TiMoReS<sub>6</sub> (P3m1), at 1 gigapascals
functional: rVV10
cell volume per atom: 18 Å3/atom